Relaxed structures from a DFT study of these cases:
- an As vacancy with added 2 H near the interface of Al2O3 on As-terminated In0.5Ga0.5As(001)
- an As vacancy near the interface of Al2O3 on As-terminated In0.5Ga0.5As(001)

They can include metastable forms and reference structures, such as a clean host or a free molecule. Learned potentials proposed many of the starting structures, and made any amorphous part.

A periodic cell (Al58As55Ga24H6In24O81, charge +2, net moment 1 μB), relaxed in r2SCAN:
248
Lattice="11.849 0 0 0 11.7451 0 -0.5169 -0.4714 31.2563" pbc="T T T"
As 7.941 2.15 0.176
As 4.144 4.77 0.23
As 0.851 0.727 0.27
As 8.092 7.831 0.273
H 5.263 5.792 0.375
As 10.666 4.961 0.489
As 0.704 6.62 0.616
As 3.427 9.374 0.646
As 9.6 9.783 0.634
In 11.801 2.819 1.578
In 5.761 8.8 1.589
Ga 2.622 11.499 1.634
In 5.732 2.971 1.705
Ga 8.531 0.077 1.766
Ga 8.986 6.027 1.912
Ga 2.654 5.783 1.966
In 11.667 8.717 1.963
As 4.095 1.347 3.022
As 10.082 1.462 3.128
As 7.387 4.47 3.129
As 4.206 7.257 3.23
As 7.257 10.241 3.22
As 1.43 4.163 3.316
As 1.405 10.199 3.369
As 10.118 7.365 3.563
Ga 8.692 2.893 4.611
In 5.66 -0.02 4.662
In 11.59 -0.042 4.705
Ga 2.852 2.772 4.701
In 5.732 5.77 4.729
Ga 2.82 8.692 4.727
In 11.728 5.702 4.79
Ga 8.643 8.827 4.814
As 7.331 1.416 6.106
As 1.43 1.362 6.168
As 4.178 4.25 6.185
As 10.037 4.288 6.182
As 1.464 7.229 6.198
As 7.295 7.285 6.2
As 4.149 10.206 6.178
As 10.051 10.25 6.231
Ga 2.777 -0.105 7.645
Ga 8.688 -0.024 7.633
In 11.683 2.846 7.641
Ga 2.81 5.743 7.629
Ga 8.693 5.81 7.626
In 11.683 8.719 7.634
In 5.774 2.824 7.671
In 5.732 8.754 7.689
As 4.16 1.347 9.126
As 10.075 1.388 9.112
As 1.433 4.32 9.114
As 7.344 4.344 9.114
As 4.15 7.212 9.101
As 10.071 7.257 9.105
As 1.433 10.179 9.12
As 7.369 10.23 9.117
Ga 8.722 2.879 10.544
In -0.157 -0.076 10.571
In 5.788 -0.081 10.615
Ga 2.789 2.829 10.558
In 5.725 5.771 10.606
In 11.665 5.786 10.575
Ga 2.793 8.668 10.552
Ga 8.735 8.757 10.576
As 1.422 1.409 12.048
As 10.103 4.27 12.044
As 7.348 7.263 12.026
As 4.234 10.077 11.996
As 7.367 1.465 12.059
As 4.14 4.266 12.081
As 1.39 7.264 12.053
As 10.122 10.214 12.07
Ga 2.869 -0.148 13.315
Ga 8.714 5.765 13.414
Ga 8.807 0.048 13.467
Ga 2.682 5.705 13.465
In -0.177 2.85 13.601
In 5.75 2.844 13.614
In 5.808 8.681 13.602
In -0.141 8.759 13.585
As 4.098 1.245 14.907
As 4.087 7.099 14.926
As 10.009 7.211 14.913
As 1.544 10.317 14.911
As 7.52 10.293 14.899
As 7.404 4.383 15.04
As 1.425 4.282 15.118
As 10.197 1.318 15.165
In 5.741 -0.207 16.326
Ga 2.91 8.784 16.258
Ga 2.36 2.265 16.449
Ga 8.751 2.864 16.442
In -0.266 5.812 16.434
Ga 8.978 8.918 16.388
In 5.702 5.756 16.511
In 0.275 0.093 16.718
As 0.864 7.966 17.519
As 6.712 8.017 17.488
As 4.374 3.543 17.56
As 7.337 1.431 17.921
As 4.746 9.542 17.856
H 8.35 0.304 17.96
As 10.899 9.605 17.955
As 10.034 4.481 18.212
H 4.31 -0.187 18.958
H 1.251 7.639 18.953
Al 3.027 4.064 19.379
Al 4.786 2.088 19.502
O 4.644 0.279 19.76
Al -0.148 3.763 19.831
O 1.419 4.666 19.825
O 6.876 5.867 19.815
O 9.638 11.38 19.822
O 0.197 1.956 19.864
Al 8.648 5.65 19.873
Al 6.944 7.79 19.866
O 3.077 2.401 20.175
O 6.985 9.539 20.226
Al 10.592 0.943 20.311
O 8.789 7.411 20.353
Al 7.554 1.73 20.506
Al 5.673 10.716 20.535
O 9.338 2.168 20.612
O 3.793 5.241 20.558
Al 8.339 10.614 20.598
O 6.002 2.678 20.677
Al 1.681 1.49 20.752
Al 5.469 5.748 20.862
O 7.075 0.084 20.99
O 1.639 -0.291 21.101
Al 2.109 5.91 21.055
O 5.466 7.511 21.113
H 2.47 10.959 21.066
O 2.575 7.618 21.397
O 8.791 4.865 21.499
O 11.217 3.836 21.622
O 0.32 6.482 21.565
Al 9.785 8.167 21.623
O 11.424 8.976 21.775
O 4.607 10.133 21.917
O 11.265 0.51 21.959
Al 9.403 3.277 22.007
Al 4.134 8.323 21.981
O 9.023 9.752 21.98
O 6.26 5.048 22.341
Al 0.999 8 22.321
Al 0.372 10.583 22.319
O 1.463 2.239 22.369
O 7.755 2.414 22.438
Al 6.041 3.243 22.414
O 1.939 4.873 22.565
Al 0.148 5.107 22.615
O 4.336 2.864 22.798
Al 7.943 5.734 22.81
Al -0.176 1.887 23.03
Al 2.7 3.362 22.957
O 9.102 7.135 22.993
O 1.724 9.579 23.003
Al 9.52 10.396 23.514
O 10.195 2.782 23.612
Al 4.71 10.999 23.58
O 5.864 0.73 23.695
O 4.001 7.752 23.678
O 11.191 10.667 23.891
O 8.399 -0.096 24.015
Al 7.459 1.46 23.983
O 1.087 7.417 24.026
O 3.505 0.554 24.19
O 8.404 4.715 24.231
O 6.284 3.105 24.292
O 11.425 5.136 24.311
O 5.995 9.965 24.345
Al 4.659 1.932 24.406
O 6.932 6.687 24.426
Al 2.408 8.688 24.535
O 0.433 1.353 24.599
Al 8.621 7.501 24.711
O 8.779 9.254 24.664
O 2.751 3.308 24.752
Al 5.163 7.054 24.801
O 3.661 9.983 24.823
Al 9.989 4.162 24.866
Al 6.658 4.746 24.996
Al 7.515 10.423 25.016
O 4.884 5.329 25.169
Al -0.089 -0.191 25.291
Al 0.641 6.284 25.316
Al 1.493 2.336 25.619
Al 2.994 -0.29 25.73
O 7.849 1.615 25.787
Al 3.404 4.604 25.879
O 1.316 10.741 25.887
O 2.231 5.848 25.96
O 9.509 6.879 26.007
Al 5.176 9.762 25.992
O 4.85 2.119 26.207
O 5.163 8.005 26.287
O 2.133 8.42 26.285
O 10.47 0.28 26.41
O 9.761 3.458 26.448
O 2.445 1.211 26.525
O 0.645 3.452 26.539
O 6.947 10.135 26.619
Al 9.421 1.706 26.659
Al 6.504 2.439 26.666
O 6.801 4.21 26.664
O 0.148 6.835 26.911
O 4.39 11.092 26.871
O 11.051 9.331 27.212
Al 10.394 7.636 27.341
Al 1.053 9.559 27.32
O 3.35 3.858 27.507
Al 1.979 6.971 27.516
Al 3.454 2.062 27.703
Al 10.632 10.932 27.913
Al 5.087 7.602 28.055
Al 0.973 3.634 28.221
O 3.717 6.509 28.217
Al 7.68 9.965 28.234
O 6.847 2.027 28.314
Al 9.61 3.737 28.341
Al 6.693 4.913 28.293
O 8.507 8.425 28.26
O 9.319 1.96 28.411
O 6.518 6.647 28.43
O 0.461 11.155 28.359
O 8.996 11.16 28.514
O 1.705 8.48 28.645
Al 4.734 11.195 28.657
O 1.844 2.154 28.807
O 8.383 4.944 28.771
O 1.547 5.327 28.771
O 4.63 9.157 28.753
O 4.481 1.322 28.933
O 11.226 4.103 28.862
O 10.288 6.772 28.925
Al 3.528 4.912 29.028
O 6.54 11.125 29.01
O 5.372 4.109 29.131
Al 7.919 0.802 29.159
Al 8.405 6.871 29.165
O 2.958 11.056 29.203
Al 1.518 0.44 29.43
Al -0.218 5.735 29.538
Al 2.99 9.293 29.595
Al 5.699 2.393 29.674
H 9.544 9.509 30.466

A periodic cell (Al58As55Ga24H6In24O81, charge +2, net moment 1 μB), relaxed in r2SCAN:
248
Lattice="11.849 0 0 0 11.7451 0 -0.5169 -0.4714 31.2563" pbc="T T T"
As 7.962 2.097 0.211
As 4.157 4.759 0.24
As 0.879 0.719 0.259
As 8.11 7.812 0.272
H 5.269 5.783 0.413
As 10.636 4.905 0.486
As 0.67 6.564 0.595
As 9.607 9.763 0.645
As 3.438 9.366 0.656
In 11.801 2.789 1.581
In 5.773 8.779 1.58
Ga 2.63 11.488 1.636
In 5.735 2.96 1.704
Ga 8.533 0.047 1.778
Ga 8.99 6.004 1.915
In 11.68 8.683 1.939
Ga 2.64 5.762 1.951
As 4.096 1.34 3.026
As 10.083 1.436 3.138
As 7.384 4.455 3.136
As 4.195 7.241 3.222
As 7.251 10.219 3.228
As 1.423 4.148 3.316
As 1.399 10.179 3.361
As 10.121 7.355 3.559
Ga 8.692 2.88 4.605
In 11.586 -0.068 4.703
In 5.654 -0.034 4.656
Ga 2.849 2.765 4.697
In 5.718 5.757 4.721
Ga 2.815 8.68 4.718
In 11.721 5.69 4.782
Ga 8.641 8.812 4.808
As 7.322 1.406 6.101
As 1.421 1.353 6.16
As 4.165 4.246 6.19
As 10.03 4.282 6.181
As 1.454 7.221 6.193
As 7.284 7.274 6.193
As 4.137 10.201 6.174
As 10.037 10.237 6.236
Ga 2.763 -0.107 7.635
Ga 8.67 -0.031 7.627
In 11.678 2.839 7.628
Ga 2.796 5.743 7.624
Ga 8.682 5.805 7.615
In 11.67 8.705 7.626
In 5.764 2.815 7.659
In 5.724 8.75 7.676
As 4.14 1.353 9.121
As 10.062 1.385 9.097
As 1.413 4.324 9.113
As 7.335 4.336 9.101
As 4.132 7.222 9.095
As 10.05 7.256 9.106
As 1.415 10.178 9.107
As 7.345 10.231 9.121
In 11.664 -0.087 10.549
Ga 8.714 2.874 10.525
Ga 2.771 8.679 10.539
In 5.748 -0.085 10.61
Ga 2.776 2.842 10.55
In 5.714 5.772 10.573
In 11.638 5.781 10.572
Ga 8.717 8.762 10.573
As 1.389 1.41 12.021
As 7.351 1.46 12.031
As 10.078 4.26 12.047
As 1.357 7.286 12.036
As 7.319 7.264 12.008
As 4.177 10.096 12.011
As 4.129 4.292 12.07
As 10.106 10.22 12.077
Ga 2.789 -0.132 13.326
Ga 2.68 5.763 13.427
Ga 8.689 5.775 13.392
Ga 8.77 0.048 13.457
In -0.192 2.825 13.585
In 5.77 2.872 13.566
In 5.768 8.68 13.571
In -0.152 8.774 13.601
As 4.138 1.245 14.833
As 4.019 7.167 14.933
As 10.002 7.184 14.892
As 7.493 10.258 14.864
As 1.389 4.352 15.036
As 7.37 4.421 15.033
As 1.487 10.36 14.982
As 10.135 1.355 15.163
Ga 2.65 2.586 16.227
Ga 2.865 8.838 16.341
In 5.713 11.494 16.287
Ga 8.868 8.818 16.354
Ga 8.781 2.982 16.457
In 5.656 5.818 16.455
In 11.552 5.807 16.473
In -0.088 -0.133 16.77
H 1.615 1.723 17.093
As 6.642 8.004 17.53
As 4.343 3.701 17.643
As 0.794 7.949 17.567
As 7.28 1.456 17.721
As 4.756 9.604 17.901
As 10.697 9.436 18.022
H 8.253 0.424 18.232
As 10.009 4.514 18.245
H 1.139 7.617 19.005
Al 5.409 2.108 19.127
Al 3.028 3.782 19.581
O 9.53 -0.272 19.69
O 4.743 0.519 19.772
O 1.432 4.546 19.842
O 6.834 5.872 19.834
Al -0.178 3.728 19.874
Al 6.898 7.8 19.919
O 0.011 1.925 19.953
Al 8.599 5.674 19.95
H 3.86 0.822 20.09
O 6.931 9.567 20.188
O 2.846 2.188 20.302
Al 10.416 0.976 20.421
O 8.742 7.441 20.398
Al 5.583 10.769 20.442
O 9.212 2.308 20.537
Al 8.3 10.621 20.51
O 6.1 2.82 20.637
O 3.817 5.069 20.638
Al 7.548 1.771 20.759
O 7.057 0.105 20.936
Al 1.442 1.341 20.868
Al 5.439 5.74 20.908
Al 2.135 5.765 21.077
O 5.419 7.515 21.102
O 1.13 -0.301 21.195
O 2.619 7.467 21.385
O 11.131 3.88 21.613
O 8.721 4.908 21.572
O 0.378 6.359 21.577
Al 9.796 8.208 21.659
O -0.352 8.831 21.863
O 9.116 9.85 21.862
O 4.625 10.149 21.885
Al 9.393 3.329 22.027
Al 4.082 8.35 21.982
O 10.528 0.668 22.208
Al 5.989 3.295 22.428
O 6.223 5.088 22.407
Al 1.071 7.82 22.354
Al 0.599 10.327 22.364
O 1.25 2.161 22.485
O 7.729 2.436 22.491
O 1.933 4.733 22.592
Al 0.153 5.022 22.659
O 4.318 2.795 22.778
Al 2.64 3.186 22.945
Al 7.912 5.814 22.903
O 9.173 7.142 22.986
O 1.938 9.367 22.983
Al -0.362 1.806 23.189
Al 9.705 10.807 23.226
Al 4.754 10.985 23.55
O 5.874 0.729 23.733
O 10.136 2.894 23.683
O 4.063 7.721 23.685
O 11.382 10.697 23.816
O 8.443 0.028 23.979
Al 7.438 1.511 24.043
O 1.169 7.32 24.071
O 3.508 0.522 24.193
O 6.248 3.106 24.308
O 8.358 4.75 24.311
O 6.095 9.966 24.284
Al 4.644 1.913 24.425
O 11.435 5.128 24.36
O 7.015 6.827 24.354
O 8.994 9.4 24.475
Al 8.747 7.669 24.65
Al 2.543 8.577 24.555
O 0.356 1.363 24.737
O 2.82 3.232 24.768
Al 5.275 7.087 24.787
O 3.753 9.953 24.826
Al 9.961 4.228 24.925
Al 7.663 10.432 24.885
Al 6.667 4.7 25.049
O 4.957 5.364 25.201
Al -0.039 -0.254 25.323
Al 0.683 6.22 25.357
Al 3.06 -0.336 25.739
Al 1.523 2.305 25.662
O 7.878 1.646 25.828
Al 3.467 4.577 25.871
Al 5.317 9.784 25.942
O 1.383 10.697 25.903
O 2.286 5.806 25.991
O 9.566 6.963 25.96
O 4.889 2.073 26.239
O 5.266 8.031 26.289
O 2.218 8.382 26.307
O 10.481 0.229 26.417
O 9.804 3.47 26.496
O 7.104 10.157 26.521
O 2.489 1.166 26.55
O 0.728 3.468 26.573
Al 9.473 1.702 26.669
Al 6.529 2.405 26.732
O 6.805 4.175 26.713
O 0.2 6.804 26.949
O 4.483 11.064 26.865
O 11.12 9.32 27.225
Al 10.44 7.642 27.331
Al 1.12 9.528 27.327
O 3.436 3.842 27.513
Al 2.055 6.946 27.524
Al 3.515 2.039 27.701
Al 10.689 10.918 27.928
Al 5.15 7.605 28.047
O 3.79 6.498 28.225
O 8.55 8.417 28.244
Al 7.758 9.97 28.168
Al 1.033 3.625 28.255
Al 6.735 4.894 28.332
O 9.376 1.938 28.43
O 6.903 2.024 28.376
Al 9.662 3.721 28.38
O 6.57 6.632 28.441
O 0.518 11.149 28.362
O 9.068 11.137 28.561
Al 4.791 11.163 28.648
O 1.758 8.454 28.661
O 1.906 2.146 28.826
O 8.429 4.933 28.788
O 1.618 5.321 28.785
O 4.685 9.142 28.786
O 4.531 1.297 28.945
O 11.284 4.108 28.889
O 10.32 6.77 28.914
Al 3.599 4.898 29.028
O 6.604 11.104 28.959
Al 7.978 0.775 29.178
O 5.42 4.095 29.188
Al 8.438 6.867 29.151
O 3.01 11.037 29.2
Al 1.576 0.427 29.426
Al -0.146 5.764 29.482
Al 3.042 9.276 29.603
Al 5.732 2.365 29.711
H 9.525 9.51 30.474

A periodic cell (Al58As55Ga24H6In24O81, charge +3), relaxed in r2SCAN:
248
Lattice="11.849 0 0 0 11.7451 0 -0.5169 -0.4714 31.2563" pbc="T T T"
As 7.949 2.139 0.195
As 4.144 4.753 0.238
As 0.844 0.703 0.279
As 8.097 7.816 0.282
H 5.26 5.777 0.383
As 10.665 4.945 0.495
As 0.704 6.601 0.62
As 9.604 9.767 0.635
As 3.429 9.355 0.657
In 11.804 2.803 1.571
In 5.771 8.787 1.577
Ga 2.625 11.481 1.63
In 5.733 2.956 1.699
Ga 8.534 0.063 1.758
Ga 8.989 6.012 1.915
Ga 2.654 5.766 1.965
In 11.672 8.701 1.953
As 4.099 1.33 3.015
As 10.086 1.446 3.12
As 7.389 4.452 3.124
As 4.212 7.24 3.219
As 7.263 10.225 3.214
As 1.432 4.142 3.312
As 1.409 10.18 3.363
As 10.124 7.353 3.56
In 5.665 -0.037 4.643
Ga 8.696 2.876 4.591
In 11.594 -0.059 4.683
Ga 2.858 2.751 4.686
In 5.734 5.753 4.712
Ga 2.826 8.671 4.706
In 11.731 5.685 4.771
Ga 8.647 8.814 4.799
As 7.34 1.396 6.089
As 1.437 1.336 6.153
As 4.183 4.231 6.169
As 10.041 4.27 6.163
As 1.472 7.208 6.179
As 7.302 7.263 6.182
As 4.155 10.185 6.154
As 10.06 10.236 6.215
Ga 8.7 -0.038 7.605
In 5.785 2.807 7.639
In 11.687 2.825 7.605
Ga 2.816 5.721 7.598
Ga 8.699 5.789 7.596
In 11.692 8.701 7.599
Ga 2.785 11.61 7.615
In 5.737 8.734 7.654
As 4.174 1.319 9.089
As 10.084 1.375 9.093
As 1.437 4.295 9.082
As 7.354 4.322 9.091
As 4.159 7.189 9.07
As 10.079 7.241 9.072
As 1.442 10.151 9.099
As 7.381 10.206 9.078
In -0.14 -0.09 10.532
Ga 2.799 2.797 10.499
Ga 8.733 2.865 10.517
In 11.666 5.761 10.524
Ga 2.804 8.635 10.512
Ga 8.742 8.737 10.529
In 5.813 -0.099 10.562
In 5.736 5.754 10.565
As 4.264 10.048 11.939
As 1.444 1.395 12.012
As 7.385 1.434 12.032
As 4.155 4.223 12.019
As 10.103 4.268 12.019
As 1.402 7.217 12.013
As 7.364 7.242 11.994
As 10.125 10.2 12.021
Ga 2.913 -0.168 13.234
Ga 8.828 0.019 13.432
Ga 2.69 5.632 13.392
Ga 8.71 5.751 13.395
In -0.163 2.846 13.541
In -0.153 8.719 13.498
In 5.827 8.664 13.547
In 5.767 2.828 13.558
As 4.104 7.018 14.823
As 1.565 10.274 14.777
As 4.124 1.217 14.857
As 10.034 7.187 14.885
As 7.509 10.3 14.876
As 7.417 4.339 15.022
As 10.2 1.345 15.114
As 1.419 4.266 15.094
Ga 2.839 8.665 16.077
In 5.893 0.004 16.341
Ga 2.392 2.255 16.34
Ga 9.04 8.951 16.282
In 5.648 5.645 16.449
In -0.263 5.796 16.44
In 0.345 0.132 16.497
Ga 8.797 2.888 16.46
As 6.734 7.906 17.445
As 4.848 9.489 17.386
As 0.86 7.994 17.46
As 4.364 3.409 17.603
H 8.508 0.349 17.937
As 10.957 9.696 17.87
As 7.457 1.439 17.969
As 10.036 4.505 18.223
H 4.426 9.504 18.847
H 1.297 7.759 18.895
Al 3.045 4.029 19.417
Al 4.719 1.911 19.623
Al -0.141 3.765 19.842
O 1.431 4.661 19.819
O 6.86 5.903 19.797
O 9.675 11.356 19.824
O 4.693 0.213 19.858
O 0.179 1.945 19.866
Al 8.626 5.687 19.885
Al 6.909 7.85 19.87
O 3.036 2.386 20.224
O 6.912 9.629 20.161
O 8.765 7.462 20.342
Al 10.576 0.943 20.35
O 3.803 5.247 20.547
Al 7.551 1.759 20.589
O 9.339 2.181 20.631
Al 8.344 10.617 20.587
O 5.988 2.681 20.684
Al 5.698 10.872 20.705
Al 1.647 1.472 20.79
Al 5.47 5.767 20.864
H 2.452 10.973 20.995
O 1.608 -0.307 21.101
O 7.183 0.112 21.118
Al 2.119 5.908 21.062
O 5.456 7.54 21.099
O 2.59 7.621 21.405
O 8.771 4.892 21.498
O 11.199 3.882 21.603
O 0.339 6.484 21.562
Al 9.77 8.168 21.645
O 11.415 8.965 21.782
O 11.254 0.5 21.984
Al 9.413 3.31 22.015
Al 4.14 8.332 22.023
O 8.999 9.745 21.977
O 4.634 10.116 21.996
O 6.246 5.063 22.339
Al 1.005 7.995 22.333
Al 0.368 10.566 22.339
O 1.423 2.234 22.401
Al 6.016 3.257 22.422
O 7.754 2.453 22.453
O 1.943 4.864 22.564
Al 0.153 5.114 22.621
O 4.316 2.862 22.81
Al 7.925 5.735 22.835
Al 2.68 3.347 22.979
O 9.087 7.135 23
O 1.72 9.569 23.022
Al -0.193 1.849 23.085
Al 9.499 10.399 23.514
O 10.206 2.794 23.612
Al 4.7 10.995 23.631
O 5.851 0.736 23.694
O 4.002 7.736 23.703
O 11.175 10.65 23.901
O 8.396 -0.088 24.033
Al 7.446 1.466 23.989
O 1.089 7.404 24.035
O 3.497 0.545 24.226
O 8.402 4.706 24.24
O 6.269 3.109 24.296
O 11.425 5.137 24.317
Al 4.646 1.931 24.421
O 6.928 6.676 24.435
O 5.998 9.984 24.394
O 0.42 1.322 24.641
Al 2.403 8.679 24.561
Al 8.612 7.504 24.725
O 8.768 9.257 24.67
O 2.741 3.289 24.772
Al 5.159 7.04 24.829
Al 9.99 4.166 24.882
O 3.657 9.968 24.857
Al 6.656 4.732 25.021
Al 7.522 10.437 25.057
O 4.883 5.316 25.196
Al -0.105 -0.229 25.319
Al 0.641 6.277 25.331
Al 1.488 2.313 25.647
Al 2.989 -0.307 25.764
O 7.837 1.61 25.796
Al 3.399 4.586 25.899
O 1.311 10.716 25.904
O 2.228 5.831 25.975
O 9.502 6.872 26.014
Al 5.184 9.753 26.03
O 4.844 2.114 26.223
O 5.171 7.994 26.31
O 2.125 8.398 26.305
O 10.45 0.255 26.428
O 9.758 3.445 26.456
O 2.438 1.191 26.558
O 0.639 3.437 26.556
Al 9.413 1.694 26.669
Al 6.497 2.424 26.69
O 6.803 4.192 26.684
O 6.957 10.127 26.656
O 0.14 6.82 26.924
O 4.393 11.086 26.899
O 11.044 9.318 27.227
Al 1.045 9.538 27.34
Al 10.386 7.624 27.354
O 3.343 3.843 27.527
Al 1.974 6.95 27.535
Al 3.45 2.047 27.729
Al 10.626 10.917 27.937
Al 5.088 7.586 28.076
Al 0.971 3.62 28.237
O 3.717 6.493 28.233
O 6.843 2.006 28.334
Al 6.693 4.898 28.311
O 8.508 8.408 28.277
Al 7.681 9.948 28.271
O 9.313 1.946 28.42
Al 9.61 3.722 28.351
O 6.518 6.631 28.45
O 0.457 11.14 28.372
O 8.997 11.144 28.552
O 1.698 8.462 28.664
Al 4.734 11.184 28.685
O 1.84 2.142 28.831
O 8.383 4.928 28.787
O 1.542 5.318 28.782
O 4.629 9.143 28.77
O 11.224 4.089 28.875
O 10.285 6.757 28.937
O 4.477 1.309 28.959
Al 3.529 4.898 29.043
O 6.538 11.109 29.045
O 5.371 4.093 29.147
Al 7.919 0.787 29.179
Al 8.405 6.852 29.178
O 2.954 11.041 29.222
Al 1.514 0.425 29.442
Al -0.218 5.723 29.541
Al 2.986 9.277 29.606
Al 5.697 2.379 29.693
H 9.55 9.483 30.466

A periodic cell (Al58As55Ga24H6In24O81, charge +3), relaxed in r2SCAN:
248
Lattice="11.849 0 0 0 11.7451 0 -0.5169 -0.4714 31.2563" pbc="T T T"
As 7.955 2.144 0.202
As 4.141 4.755 0.235
As 0.843 0.702 0.269
As 8.088 7.804 0.283
H 5.254 5.777 0.408
As 10.624 4.898 0.487
As 0.661 6.555 0.61
As 9.589 9.758 0.642
As 3.416 9.343 0.652
In 11.784 2.78 1.578
In 5.755 8.772 1.575
Ga 2.608 11.467 1.627
In 5.72 2.943 1.688
Ga 8.516 0.051 1.759
Ga 8.972 5.985 1.915
In 11.658 8.67 1.939
Ga 2.63 5.749 1.953
As 4.083 1.318 3.009
As 10.066 1.424 3.129
As 7.366 4.432 3.129
As 4.186 7.226 3.217
As 7.243 10.208 3.216
As 1.415 4.127 3.311
As 1.384 10.158 3.354
As 10.108 7.332 3.555
In 5.638 -0.056 4.64
Ga 8.673 2.856 4.593
Ga 2.842 2.737 4.68
In 5.706 5.733 4.706
Ga 2.8 8.658 4.704
In 11.564 11.651 4.684
In 11.71 5.665 4.769
Ga 8.626 8.787 4.792
As 1.413 1.314 6.136
As 7.312 1.372 6.09
As 4.163 4.213 6.174
As 10.02 4.25 6.165
As 1.448 7.191 6.179
As 7.28 7.238 6.176
As 4.125 10.173 6.159
As 10.029 10.202 6.222
Ga 8.656 -0.076 7.604
In 5.764 2.786 7.643
In 11.67 2.795 7.591
Ga 2.798 5.713 7.596
Ga 8.677 5.767 7.596
In 5.711 8.709 7.64
In 11.661 8.667 7.608
Ga 2.749 11.605 7.614
As 4.14 1.311 9.095
As 10.059 1.337 9.066
As 1.417 4.276 9.065
As 7.337 4.3 9.096
As 4.142 7.178 9.078
As 10.046 7.21 9.091
As 1.411 10.134 9.096
As 7.334 10.172 9.092
In 11.633 -0.151 10.525
Ga 2.789 2.819 10.501
Ga 8.724 2.821 10.492
In 11.642 5.711 10.516
Ga 2.79 8.645 10.508
Ga 8.685 8.691 10.547
In 5.733 -0.151 10.566
In 5.727 5.744 10.569
As 1.397 1.369 11.952
As 7.348 1.386 11.979
As 10.1 4.195 12.016
As 1.39 7.202 11.967
As 7.318 7.215 12.04
As 4.197 10.039 12.013
As 10.05 10.16 12.044
As 4.138 4.243 12.054
Ga 2.798 -0.137 13.248
Ga 8.667 -0.067 13.441
Ga 8.702 5.676 13.371
Ga 2.757 5.771 13.409
In -0.183 8.65 13.448
In -0.153 2.756 13.527
In 5.789 2.799 13.513
In 5.781 8.65 13.626
As 4.222 1.096 14.845
As 10.058 7.076 14.834
As 1.483 10.229 14.795
As 1.39 4.316 15.012
As 7.409 4.285 15
As 4.082 7.085 14.994
As 7.476 10.21 14.984
As 10.072 1.347 15.077
Ga 3.113 2.892 15.924
In 11.378 11.149 16.217
Ga 2.837 8.797 16.261
Ga 8.849 8.567 16.366
Ga 8.677 2.824 16.528
In 11.532 5.728 16.497
In 5.892 5.819 16.482
In 5.705 11.375 16.56
As 0.808 7.879 17.496
As 6.737 8.03 17.459
As 4.586 3.624 17.696
H 8.41 0.274 17.997
As 7.342 1.35 17.989
As 10.733 9.353 17.966
As 4.024 9.969 18.046
H 2.917 11.04 18.092
As 10.007 4.429 18.244
H 1.196 7.642 18.943
Al 3.058 4.099 19.407
Al 4.766 1.971 19.663
O 0.214 1.946 19.84
O 1.435 4.694 19.804
O 6.863 5.902 19.826
Al 6.934 7.861 19.839
O 9.716 11.352 19.828
Al -0.122 3.762 19.853
Al 8.623 5.702 19.88
O 4.691 0.319 20.031
O 3.043 2.439 20.136
O 6.947 9.636 20.168
Al 10.601 0.951 20.353
O 8.794 7.455 20.366
Al 7.562 1.763 20.593
O 9.356 2.181 20.637
O 3.812 5.266 20.573
Al 8.367 10.631 20.595
O 6.034 2.758 20.689
Al 5.697 10.853 20.685
Al 1.695 1.481 20.764
Al 5.484 5.794 20.895
H 2.438 10.958 20.872
O 1.623 -0.298 21.062
O 7.2 0.117 21.119
Al 2.123 5.931 21.077
O 5.473 7.558 21.107
O 2.592 7.634 21.416
O 8.8 4.897 21.499
O 11.234 3.865 21.618
O 0.339 6.495 21.573
Al 9.79 8.179 21.655
O 11.436 8.986 21.776
O 11.29 0.529 21.98
Al 9.424 3.312 22.022
Al 4.152 8.355 22.008
O 9.023 9.759 21.987
O 4.659 10.12 22.009
Al 1.015 8.014 22.339
Al 0.392 10.588 22.33
O 1.475 2.242 22.374
Al 6.048 3.287 22.438
O 6.27 5.092 22.371
O 7.773 2.462 22.466
O 1.949 4.875 22.568
Al 0.162 5.127 22.632
O 4.343 2.879 22.799
Al 7.958 5.753 22.831
Al 2.708 3.367 22.979
O 9.117 7.148 23.017
O 1.734 9.589 23.023
Al -0.157 1.891 23.062
Al 9.52 10.413 23.523
O 10.226 2.811 23.618
Al 4.721 11.012 23.622
O 5.875 0.752 23.712
O 4.011 7.758 23.7
O 11.196 10.677 23.895
O 8.418 -0.075 24.044
Al 7.469 1.475 23.997
O 1.098 7.424 24.04
O 3.517 0.569 24.224
O 8.419 4.727 24.244
O 6.283 3.131 24.307
O 11.439 5.154 24.327
Al 4.671 1.948 24.422
O 6.015 9.998 24.397
O 6.947 6.703 24.455
O 0.45 1.356 24.622
Al 2.426 8.698 24.553
Al 8.63 7.52 24.736
O 8.79 9.272 24.681
O 2.764 3.314 24.77
Al 5.175 7.071 24.826
Al 10.004 4.181 24.887
O 3.673 9.992 24.857
Al 6.67 4.766 25.018
Al 7.539 10.448 25.058
O 4.896 5.345 25.195
Al -0.082 -0.192 25.305
Al 0.652 6.301 25.338
Al 1.51 2.338 25.644
Al 3.007 -0.283 25.758
O 7.862 1.636 25.801
Al 3.417 4.614 25.897
O 1.326 10.746 25.902
O 2.242 5.855 25.977
O 9.524 6.891 26.025
Al 5.196 9.778 26.027
O 4.864 2.132 26.227
O 5.18 8.021 26.313
O 2.14 8.424 26.299
O 10.481 0.289 26.427
O 9.778 3.471 26.466
O 2.457 1.215 26.556
O 0.66 3.457 26.558
Al 9.436 1.721 26.675
Al 6.518 2.452 26.685
O 6.815 4.221 26.682
O 6.971 10.149 26.659
O 0.159 6.841 26.939
O 4.403 11.105 26.904
O 11.061 9.343 27.228
Al 1.063 9.564 27.332
Al 10.401 7.652 27.36
O 3.363 3.865 27.525
Al 2.001 6.981 27.527
Al 3.475 2.069 27.721
Al 10.649 10.946 27.932
Al 5.107 7.613 28.076
Al 0.992 3.638 28.239
O 3.737 6.518 28.234
O 6.864 2.038 28.334
Al 6.708 4.923 28.308
O 8.526 8.433 28.284
Al 7.701 9.974 28.269
O 9.335 1.97 28.428
Al 9.629 3.747 28.364
O 6.536 6.656 28.447
O 0.481 11.162 28.371
O 9.018 11.169 28.546
O 1.719 8.488 28.658
Al 4.753 11.205 28.686
O 1.861 2.162 28.835
O 8.398 4.954 28.786
O 1.569 5.34 28.78
O 4.649 9.166 28.78
O 11.247 4.12 28.877
O 10.301 6.783 28.941
O 4.497 1.332 28.956
Al 3.549 4.92 29.039
O 6.559 11.136 29.044
Al 7.938 0.812 29.176
O 5.388 4.12 29.152
Al 8.417 6.872 29.175
O 2.978 11.065 29.24
Al 1.535 0.446 29.443
Al -0.179 5.761 29.507
Al 3.004 9.298 29.608
Al 5.715 2.403 29.689
H 9.524 9.486 30.472
